Q: What does PBEsol+DMFT give for BaCo2P4 (I4/mmm)?
A: The maximum dynamically screened moment of a d shell in the paramagnetic state is 0.205 μ_B and the largest equal-time local magnetic moment of any d shell is 1.364 μ_B.

Q: What does HSEsol+SOC give for a (100)-oriented surface of FrCdP (P4/nmm) (15.7 Å film)?
A: The ionization energy is 3.23 eV.

Task: estimate the r2SCAN+SOC result for In substituting for Al (next to 9 Al and 3 Ga) in Ag3Ga2Al6 (R-3m) (1 in 24) (remark: doubtful).
Answer: density of states within about 0.4 eV of the Fermi energy 0.309 states/eV per atom

Task: estimate the DFT (r2SCAN) result for antimony on the aluminum site (SbAl) in TiSi2-type RuAl2 (1 in 16) (remark: doubtful: the moment doesn't fit the electron count, so bands are partly filled on this k-mesh).
Answer: total spin magnetic moment of the cell 1.868 μ_B and highest spin moment of any atom 0.299 μ_B

Q: What does SevenNet-0+D3(BJ) (machine-learned potential) give for chlorine on the tellurium site (ClTe) (next to 1 As and 2 Sb) in SbAsTe3 (Pnma) (1 in 24)?
A: The substitution energy E_sub is -0.93 eV.

Task: estimate the DFT (r2SCAN) result for rhenium on the gold site (ReAu) in NbAu2 (P6/mmm) (8.33% Re).
Answer: density of states within about 0.4 eV of the Fermi energy 0.515 states/eV per atom

Task: estimate the HSE06+D3(BJ) result for a 2D slab of InGaSe3 (Cmc21) (1 layer).
Answer: electron effective mass 0.26 mₑ

Task: estimate the DFT-PBEsol result for the (100) surface of BaSrMg2Bi4 (I4mm) (11.6 Å film).
Answer: average nearest-neighbor distance 3.100 Å, slab thickness between the outermost nuclei 9.817 Å and shortest interatomic distance 2.792 Å

Q: What does PET-OMAD-S (machine-learned potential) give for a neutral native rubidium interstitial (Rb_i) in RbO8 (P4/mmm) (36-atom cell, Rb-rich) (remark: doubtful: it includes the strain energy of another functional's geometry)?
A: The formation enthalpy is -1.44 eV.

Task: estimate the DFT-PBEsol result for indium on the antimony site (InSb) in anti-Th3P4-type Gd4Sb3 (1 in 12).
Answer: density of states within about 0.4 eV of the Fermi energy 2.983 states/eV per atom, near-E_F spin polarization -74.17 %, total spin magnetic moment of the cell 119.1 μ_B and highest spin moment of any atom 7.231 μ_B

Q: What does PET-OMat-S (machine-learned potential) give for a neutral missing selenium atom (VSe) in Ti3PtSe6 (R-3) (30-atom cell, from the pure elements)?
A: The formation enthalpy is 2.03 eV.

Task: estimate the DFT (r2SCAN) result for a neutral antimony-on-phosphorus antisite defect (SbP) in Sc6AsP2Sb3 (C2/m) (36-atom cell).
Answer: mean outward NN displacement Δr around the defect 0.145 Å and maximum host-atom displacement 0.161 Å

Q: What does SOGGA give for an iron substitutional (FeSi) (site 1 of 3) in open-framework Si (Si24) (1 in 36)?
A: The calculated energy gap between occupied and unoccupied states is 0.084 eV.

Task: estimate the hybrid DFT (HSE06) result for a (11-20)-oriented surface of MgSnCoF6 (P312) (8.0 Å film).
Answer: calculated band gap 4.76 eV

Task: estimate the vdW-DF-cx result for La substituting for Hf (site 1 of 2) in Hf4TaSe10 (P-1) (1 in 8) (remark: doubtful: it includes the strain energy of another functional's geometry).
Answer: substitution energy E_sub -0.01 eV

Task: estimate the DFT (LDA) result for a neutral O vacancy (site 1 of 3) in Mg2CdO3 (Cc) (36-atom cell, from the pure elements) (remark: doubtful: it includes the strain energy of another functional's geometry).
Answer: formation enthalpy 4.25 eV